First-principles data

CrTaO4 in I41md | r²SCAN+U and HSE06 (remark: signs depend on the cell's orientation) | d15: -4.0 pC/N | d31: 0.7 pC/N | d33: -1.3 pC/N
cubic BaZrO3 in Pm-3m | r²SCAN | shortest Zr–O bond length: 2.10 Å | shortest Ba–O bond length: 2.97 Å